First-principles data

bare AlN(10-10), band of the antisymmetric N-C stretch of CH3 bonded to N (the highest in wavenumber of 3 such; one mode per cell) at the reacting site after the step Hf(NMe2)4 → Hf(NMe2)3* + NMe2*, 0.9 nm² cell | HSE06-D3(BJ) (remark: the product may have lower forms) | harmonic wavenumber: 1216 cm-1
α-cristobalite SiO2(101) surface with 4.9 single silanol groups per nm², band of the O-H stretch of hydrogen-bonded OH bonded to Si (one mode per cell) at the reacting site after the step O-H* + Hf(MeCp)2Me(OMe) → O-Hf(MeCp)2Me* + MeOH, 1.6 nm² surface cell | r²SCAN+rVV10 (remark: such values missed their lab check in r2SCAN+rVV10; the product may have lower forms) | harmonic wavenumber: 3594 cm-1 | harmonic wavenumber with D in place of H: 2618 cm-1
β-Si3N4(0001) covered with NH2 (6.0 nm⁻²) and NH (6.0 nm⁻²), band of the skeletal bend at C bonded to three C and Ru (2 modes per cell) at the reacting site after the step Ru(dmbd)(CO)3 → Ru(dmbd)(CO)2* + CO (dmbd = 2,3-dimethylbutadiene), 1.5 nm² surface cell | r²SCAN+rVV10 (remark: such values missed their lab check in r2SCAN+rVV10; the product may have lower forms) | harmonic wavenumber (intensity-weighted mean): 446 cm-1 | harmonic wavenumber with D in place of H: 398 cm-1
hydroxylated α-Al2O3(0001) surface with 15.3 bridging OH groups per nm², band of the bend of OH bonded to two Al (the 3rd highest in wavenumber of 3 such; one mode per cell) at the reacting site before the step O-H* + HfBr4 → O-HfBr3* + HBr, 1.4 nm² surface cell | r²SCAN+rVV10 (remark: such values missed their lab check in r2SCAN+rVV10; less sure, as it couples to atoms that were held) | harmonic wavenumber: 763 cm-1 | harmonic wavenumber with D in place of H: 607 cm-1
OH-covered monoclinic HfO2(-111) (2.3 terminal OH nm⁻², 2.3 bridging OH nm⁻²), band of the bend of OH bonded to two Hf (the higher in wavenumber of 2 such; 2 modes per cell) at the reacting site before the step O-H* + Si(nPr)Cl3 → O-Si(nPr)Cl2* + HCl, 1.3 nm² surface cell | r²SCAN+rVV10 (remark: such values missed their lab check in r2SCAN+rVV10) | harmonic wavenumber (intensity-weighted mean): 1084 cm-1 | harmonic wavenumber with D in place of H: 786 cm-1
bare (110)-oriented W, band of the skeletal bend at Si bonded to three C and three W (mixed with the W-C stretch of CH3 bonded to Si and W; symmetric W-Si stretch of Si bonded to three C and three W; one mode per cell) at the reacting site after the step SiMe3(NMe2) → SiMe3* + NMe2*, 1.1 nm² surface cell | DFT-PBEsol (remark: such values missed their lab check in r2SCAN+rVV10; the product may have lower forms) | harmonic wavenumber: 329 cm-1
diamond-cubic Ge, O_i-S_Ge associate, at the measured lattice, charge +1, Cs symmetry, local vibrational mode: the 3rd highest of 3 | DFT-PBEsol (remark: the cell may be too small) | harmonic wavenumber (64-site cell, one k-point): 294 cm-1
Si(001)-(2×1):H surface (termination intact outside the sites involved), band of the antisymmetric deformation of CH3 bonded to Si (2 modes per cell) at the reacting site after the step SiH3CH3(g) → SiH3* + CH3* (at the two atoms of one dimer (bare Si and bare Si)), 2.4 nm² surface cell | DFT-PBEsol (remark: the product may have lower forms) | harmonic wavenumber (intensity-weighted mean): 1372 cm-1
wurtzite GaN in P63mc, #186, Be_i-Sc_Ga associate, charge +2, Cs symmetry, local vibrational mode: the 3rd highest of 7, mostly of atoms other than the defect's Be, in a phonon gap | HSE06 at r²SCAN's lattice (remark: its lab check passed, but had no case like this) | harmonic wavenumber: 504 cm-1
bare Ir(111), band of the bend of IrH bonded to 9 Ir (the higher in wavenumber of 2 such; one mode per cell) at the reacting site before the step Et* + H* → C2H6 (earlier: C2H6 dissociates at a bond to H), 1.0 nm² cell | r²SCAN+rVV10 (remark: such values missed their lab check in r2SCAN+rVV10) | harmonic wavenumber: 467 cm-1 | harmonic wavenumber with D in place of H: 333 cm-1
otherwise clean Si0.75Ge0.25(001)-2×1, band of the Si-H stretch of SiH bonded to three Si (one mode per cell) at the reacting site before the step Cl* + H* → HCl(g) (at the two atoms of one dimer (Si-Cl and Si-H)), 2.4 nm² surface cell | rev-vdW-DF2 | harmonic wavenumber: 2096 cm-1
zircon-type HfSiO4, Y_Hf-B_Si associate, charge 0, Cs symmetry, local vibrational mode: the 2nd highest of 3 | PBEsol at r²SCAN's lattice (remark: its lab check passed, but had no case like this; may lie within the host's longitudinal optical band) | harmonic wavenumber: 1146 cm-1